Computed values

| Crystal | Case | Functional | Remark | Result |
|---|---|---|---|---|
| attack of aqueous HF on Si(SiH3)3–H (molecular model of Si) with Si–H bond rupture | 4 extra explicit H2O, [etchant] = 1 M, direct, adduct-free alternative to the lowest pathway found | DLPNO-CCSD(T)/CBS//B3LYP-D4 plus ωB97M-V/SMD solvation | this method missed its lab check | activation free energy at 25 °C (largest rise from the reactants or any earlier minimum) 116.4 kJ/mol |
| otherwise hydrogen-terminated Si(110) surface | band of the bend of SiH bonded to three Si (4 modes per cell) at the reacting site after the step SiHCl3(g) → SiHCl2* + Cl* (at two bonded surface atoms (bare Ge and bare Ge)), in-plane cell area of 1.3 nm² | rev-vdW-DF2 | the product may have lower forms | intensity-weighted ⟨ν̃_harm⟩ 601 cm-1 |